Computed values

formula	space group	system	functional	remark	result
InGa2NAs2	P3m1	-	GGA-PBE	-	density 5.426 g/cm³; mean distance to the nearest neighbour 2.287 Å; lattice constant a 3.891 Å; lattice constant c 9.760 Å; mean distance from the N site to its 4 nearest neighbours 2.214 Å
InGaSSe	R3m	-	TPSS	doubtful: it includes the strain energy of another functional's geometry	formation energy -0.52 eV per atom
ordered Cd0.5Zn0.5Te	P3m1	+1.5% biaxial strain in the (0001) plane	WC	-	hole mass (harmonic mean over directions) 0.139 m_e
LiCuIn2Se4	I-4	-3.6% biaxial strain in the (001) plane	GGA-PBE	-	energy relative to the unstrained cell 10.80 meV/atom; mean in-plane stress, positive in tension -1.908 GPa
ordered Mo0.5W0.5S2	-	2D sheet, +4.5% uniaxial strain in its plane, at right angles to a shortest lattice vector	RPBE	-	ionization energy 5.60 eV
HfWO5	Pmn2_1	-	GGA-PBEsol	-	formation energy -2.65 eV per atom
cubic aluminum phosphide	-	-	MACE-MPA-0 (machine-learned potential)	-	volume 20.7 Å³ per atom
MoCoNiSi6	I4mm	-	GGA-PBEsol	-	volume 13.6 Å³ per atom